Computed values

Calculations on the point defect La_Ca in hexagonal Ca2NI in P63/mmc, no. 194 (1 in 16) with DFT-LDA yield a theoretical largest energy gap near the Fermi level of 2.083 eV and a theoretical HOMO-LUMO gap of 0.000 eV.